First-principles data

## B/P co-doped amorphous silica (3 B and 2 P per 14 Si, Si28B6P4O75 supercell), reaction P=O + H2O → P(OH)-OH of one molecule with one P=O bond, at one 1.45 Å bond picked as typical, with the attacked P bonded to O at 1.45, O at 1.57, O at 1.57 and O at 1.58 Å, and the double bond's O to P at 1.45 Å, the 1st of 2 such, in the product
r²SCAN+rVV10 results
remark: the glass is a bond-switching model
attacked-P Bader charge: 3.76 e
Bader charge of the double-bond O: -1.38 e
QTAIM charge of the molecule's O atom: -1.43 e
net Bader charge on the transferring H: 0.65 e

## amorphous phosphosilicate with a 1:8 phosphorus-to-silicon atom ratio (represented by Si32P4O74), reaction P-O + HF → P-F + H-O of one molecule with one P-O bond, at one 1.56 Å bond picked as typical, with the attacked P bonded to 4 O, and the leaving O to 1 P and 1 Si at an angle of 143° to the bond, before the molecule comes
r²SCAN+rVV10 results
remark: the glass is a bond-switching model
attacked-P Bader charge: 3.77 e
Bader charge of the leaving oxygen: -1.60 e